First-principles data

Compound  Space group  System  Theory  Remark  N(E) within ~0.2 eV of E_F [states/eV per atom]
Ag2Al(1 0 0) surface  P4/nmm, tetragonal  10.0 Å thick film  HSE06 hybrid DFT  doubtful  0.325